{"formula": "bare Rh(111)", "case": "Al atom (in CH3Al; bonded to C, and to 3 Rh of the surface) of the adsorbed product of the step AlMe2* → AlMe* + Me* (earlier: AlMe3 monomer dissociates at its bond to Me), coverage 1.01 per nm²", "xc": "r2SCAN ΔSCF on r2SCAN+rVV10 geometries", "remark": "not checked against measurements; the product may have lower forms", "core-level Al 2p3/2 binding-energy shift (relative to Al bonded to 3 C in gaseous AlMe3, after adding the adsorbate-free surface's work function) [eV]": -2.06, "initial-state part of the Al 2p3/2 shift (relative to Al bonded to 3 C in gaseous AlMe3, after adding the adsorbate-free surface's work function) [eV]": 1.41, "final-state (screening) part of the Al 2p3/2 shift (relative to Al bonded to 3 C in gaseous AlMe3, after adding the adsorbate-free surface's work function) [eV]": -3.47}
{"formula": "the reaction Ni(tmeda)Cl* + Al(CH3)3Cl* → Ni(tmeda)(CH3)Cl* + Al(CH3)2Cl* on Al-terminated NiAl(100)", "case": "tmeda: tetramethylethylenediamine", "xc": "harmonic transition-state theory on r2SCAN+rVV10//rev-vdW-DF2", "remark": "the same calculation in rev-vdW-DF2 missed its lab check on barriers; a bond is so stretched that an adsorbate may be little more than its pieces; close to its periodic image, so may depend on the cell's size; the barrier may be far too high, as the path may not begin at the reactant's lowest pose; only an estimate, as no saddle converged", "log10 of the forward rate constant in s⁻¹ at 200 °C, per site at unit coverages": 2.9, "log10 of the forward rate constant in s⁻¹ at 300 °C, per site at unit coverages": 4.7, "log10 of the forward rate constant in s⁻¹ at 400 °C, per site at unit coverages": 6.0, "common logarithm of the rate constant of the back reaction in s⁻¹ per site, at 300 °C and unit coverages": 7.6}
{"formula": "α-quartz SiO₂(101̄0) with a vicinal silanol density of 7.6 nm⁻²", "case": "etch step (*O)2Si(OH)2 + H2O(g) → (*O)Si(OH)3 + *OH (H2O breaking the Si-O back bond; once the site has reacted with 1 H2O), computational cell spanning 1.31 nm² in the surface plane", "xc": "HSE06-D3(BJ)//r2SCAN+rVV10 with a CCSD(T) cluster correction", "remark": "r2SCAN+rVV10 missed its lab check on barriers; a higher saddle may lie on the way", "ΔE‡ relative to the adsorbed reactants [eV]": 1.94, "transition-state energy minus the sum of the isolated reactant energies [eV]": 1.31, "reverse activation barrier [eV]": 1.22}
{"formula": "luzonite Ga₃AlAs₄", "case": "vanadium atom occupying a Ga lattice site, chemically ordered alloy", "xc": "HSE", "nearest-neighbour V–As distance, charge state -1 [Å]": 2.50, "distance of the V atom from the lattice site, charge -1 [Å]": 0.15}
{"formula": "[Ba(H₂O)₉]²⁺ + C₄H₄O₆²⁻ = [Ba(C₄H₄O₆)(H₂O)₆] + 3 H₂O (aqueous)", "case": "ligand, in any protonation state: L-tartrate", "xc": "PBE0-D3(BJ)/SMD//B3LYP-D4 with no outer waters", "remark": "the same calculation in ωB97M-V/SMD missed its lab check; the method's mean absolute error on like measurements is 10.0 log units", "decadic logarithm of the complexation constant at 25 °C": 4.9}
{"formula": "a-InGaZnO (In:Ga:Zn = 1:3:2)", "case": "O atom (bonded to 1 In and 2 Ga; to 1 In, 2 Ga and 1 Zn without the defect; 2.08 Å from the defect) at an O vacancy (charge +2; the missing O was bonded to 3 Ga and 1 Zn; nearest metals Ga at 2.1 Å, Ga at 2.3 Å, Ga at 2.3 Å, Zn at 2.4 Å and Ga at 3.0 Å)", "xc": "HSE06 on r2SCAN geometries", "remark": "such values missed their lab check; a learned potential made the glass", "¹⁷O C_Q [MHz]": 5.69}
{"formula": "the reaction AlH2(Cp)* → AlH(Cp)* + H* on Al/Co-terminated CoAl(110)", "xc": "harmonic transition-state theory on r2SCAN+rVV10//rev-vdW-DF2", "remark": "the same calculation in rev-vdW-DF2 missed its lab check on barriers; an adsorbate's ring lies on the surface, and has nearly left its metal; the slab's lower magnetic state isn't used", "log10 of the rate constant of the forward reaction in s⁻¹ at 200 °C": 12.8, "log10 of the rate constant of the forward reaction in s⁻¹ at 300 °C": 12.9, "log10 of the rate constant of the forward reaction in s⁻¹ at 400 °C": 12.9, "common logarithm of the rate constant of the back reaction in s⁻¹ per site, at 300 °C and unit coverages": 11.8}
{"formula": "hydroxylated monoclinic HfO₂ (1̄11) facet with 2.3 terminal OH and 2.3 μ-OH groups per nm²", "case": "C atom (in C6H15O3Ti; bonded to H, O and 2 C; one of 2 alike) of the adsorbed product of the step O-Ti(OiPr)3* + H2O → O-Ti(OH)(OiPr)2* + iPrOH (earlier: Ti(OiPr)4 binds at O-H and loses OiPr as iPrOH), surface concentration Γ = 0.76 nm⁻²", "xc": "PBEsol ΔSCF on r2SCAN+rVV10 geometries", "remark": "not checked against measurements; the product may have lower forms", "core-level C 1s binding-energy shift (relative to C bonded to H, O and 2 C in gaseous Ti(OiPr)4) [eV]": -0.49}
{"formula": "HZO", "sg": "Pc, No. 7", "case": "nearest-neighbor Ga_Hf–Ta_Hf pair, polar orthorhombic phase, Hf and Zr in alternate (001) planes, charge -1, spin 1/2, about C1 symmetry, nucleus: Zr with 7 O at 2.08 to 2.29 Å, 3.39 Å from the atom with the most spin", "xc": "HSE", "remark": "hardly checked against measurements for such a metal; the isotropic part is numerically unsure by about 3 MHz; the isotropic part lacks core polarization", "zirconium-91 principal hyperfine coupling (smallest in magnitude) [MHz]": -5.90, "A(⁹¹Zr) principal value (middle in magnitude) [MHz]": -7.50, "A(⁹¹Zr) principal value (largest in magnitude) [MHz]": -8.06}
{"formula": "diplatinum silicide", "sg": "I4/mmm, No. 139", "case": "Oᵢ", "xc": "RPBE", "remark": "not checked against measurements", "defect formation energy relative to the lowest-energy O site at the Pt-rich limit where a native defect becomes spontaneous [eV]": 0.40}
{"formula": "gallium nitride", "case": "nearest-neighbor O_N–Vac_Ga pair, N↑ − N↓ equivalent to 1 μB at q = +1 and 2 μB at q = 0", "xc": "DD-r2SCAN", "remark": "the spin is unsure; may be a broken-symmetry spin state; the carrier's state changes on the way, so the curve is extrapolated; the carrier changes its orbital on the way; from an extrapolated curve; such barriers missed their lab check, and real ones can be far lower", "classical electron trapping barrier from configuration-coordinate potential energy curves, defect charge +1 before capture [eV]": 1.87}
{"formula": "exchange reaction VCl₄(g) + Al(C₂H₅)₃(g) → V(C₂H₅)Cl₃(g) + Al(C₂H₅)₂Cl(g)", "xc": "CCSD(T)//ωB97X-D3(BJ)", "remark": "not checked against measurements", "298 K reaction enthalpy [kJ/mol]": -73.7}